r²SCAN run on Al2CuMo (P4/mmm, #123) finished: shear modulus = 95.4 GPa, Young's modulus = 239 GPa, Poisson ratio = 0.25, density = 6.35 g/cm³, hydrostatic bulk modulus = 161 GPa, universal anisotropy index = 0.22